Calculated properties

gaseous TiHCl, name: chlorohydridotitanium | ωB97X-D3(BJ) | stockholder (Hirshfeld) charge on Ti 0.47 e | stockholder (Hirshfeld) charge on H -0.21 e | stockholder (Hirshfeld) charge on Cl -0.27 e | spin population (Hirshfeld) of the titanium atom 1.98 | spin population (Hirshfeld) of the hydrogen atom 0.00 | spin population (Hirshfeld) of the chlorine atom 0.02